DFT results

1. Ga6NbTa (C2/m), (010) surface, d_slab = 3.8 Å: PBE mean NN distance 2.589 Å, separation of the film's two opposite outermost atomic planes 2.769 Å, shortest interatomic distance d_min 2.560 Å
2. NbYO4 (P21), (100) surface, d_slab = 5.2 Å: PBE mean NN distance 1.987 Å, separation of the film's two opposite outermost atomic planes 4.328 Å, shortest interatomic distance d_min 1.833 Å
3. NiCoSi4 (R-3m), (11-20) surface, d_slab = 5.7 Å: PBE mean NN distance 2.319 Å, separation of the film's two opposite outermost atomic planes 3.878 Å, shortest interatomic distance d_min 2.301 Å
4. Ga2InAu2, slab cut parallel to the (0001) plane, ca. 13 Å thick, in the ordered crystal's own setting, outermost Ga sites occupied by Sn: PBEsol mean NN distance 2.706 Å, thickness between the outermost atoms 11.91 Å, distance from a substituted site to the nearest host atom in the film 2.742 Å
5. BiPb, slab cut parallel to the (110) plane, parent-cubic {100} orientation, thickness of about 12 Å, with replacement of the outermost lead by zinc: PBEsol mean NN distance 3.231 Å, thickness between the outermost atoms 9.145 Å, distance from a substituted site to the nearest host atom in the film 3.120 Å
6. α-AlAgO2, (11-20) surface, d_slab = 8.6 Å: PBEsol mean NN distance 1.896 Å, separation of the film's two opposite outermost atomic planes 7.347 Å, shortest interatomic distance d_min 1.770 Å
7. iridarsenite (IrAs2), (001) surface, d_slab = 8.5 Å: PBEsol mean NN distance 2.384 Å, separation of the film's two opposite outermost atomic planes 6.579 Å, shortest interatomic distance d_min 2.349 Å
8. PtAg3 (Pm-3m), (111) surface, 6.9 Å film: PBEsol mean NN distance 2.801 Å, separation of the film's two opposite outermost atomic planes 4.661 Å, shortest interatomic distance d_min 2.763 Å
9. CoPt (P2/m), (001) surface, 19.4 Å film: PBEsol mean NN distance 2.549 Å, separation of the film's two opposite outermost atomic planes 17.31 Å, shortest interatomic distance d_min 2.511 Å
10. ZrO2 (Pnma), (010) surface, d_slab = 8.0 Å: PBEsol mean NN distance 1.949 Å, separation of the film's two opposite outermost atomic planes 6.418 Å, shortest interatomic distance d_min 1.932 Å
11. rock-salt BaSe, (001) surface, d_slab = 6.6 Å: PBEsol mean NN distance 3.172 Å, separation of the film's two opposite outermost atomic planes 3.193 Å, shortest interatomic distance d_min 3.172 Å
12. BiSbSe2Te (R-3m), two-dimensional crystal, 3-layer: PBE+D3(BJ) mean NN distance 2.904 Å, thickness between the outermost atoms 26.47 Å, mean interlayer distance 9.629 Å
13. Hf2CO (R-3m), (10-10) surface, d_slab = 5.6 Å: PBEsol mean NN distance 2.099 Å, separation of the film's two opposite outermost atomic planes 4.537 Å, shortest interatomic distance d_min 2.060 Å
14. C14 Al2Hf, (10-10) surface, d_slab = 9.1 Å: PBE mean NN distance 2.729 Å, separation of the film's two opposite outermost atomic planes 8.066 Å, shortest interatomic distance d_min 2.476 Å
15. CuCoGeSi (Pmn21), (010) surface, d_slab = 11.3 Å: PBE mean NN distance 2.339 Å, separation of the film's two opposite outermost atomic planes 10.57 Å, shortest interatomic distance d_min 2.255 Å
16. MoWSe2Te2 (Cm), two-dimensional crystal, 2-layer: rev-vdW-DF2 mean NN distance 2.604 Å, thickness between the outermost atoms 10.61 Å, mean interlayer distance 6.871 Å